Simulation summary

compound; space group; functional; HSE06 Abbe number; electronic contribution to the relative permittivity from HSE06 bands at the independent-particle level; α at 193 nm based on the HSE06 electronic structure [per μm]
MgZn3O4; Cm; HSE06 with independent particles; 19.3; 3.23; 19.37